DFT results

At the r2SCAN+rVV10 level, the chromium vanadium sulfide CrVS4 (P-6m2) (temp. 300 K) shows a median speed (heat carriers along the best direction) of 3.3 km/s and a median lifetime (heat carriers along the best direction) of 18 ps. According to r2SCAN+U, MgMnTeO6 (P-31c) (at 600 K) has a median speed (heat carriers along the best direction) of 3.2 km/s and a median lifetime (heat carriers along the best direction) of 4.5 ps. At the DFT (r2SCAN) level, the magnesium titanium nitride MgTiN2 (Pnma) (temp. 600 K) shows a median speed (heat carriers along the worst direction) of 3.6 km/s and a median lifetime (heat carriers along the worst direction) of 9.0 ps. At the r2SCAN+U level, the strontium cobalt oxide SrCo2O4 (P2_1/m) (temp. 300 K) shows a median speed (heat carriers along the best direction) of 3.2 km/s and a median lifetime (heat carriers along the best direction) of 8.9 ps.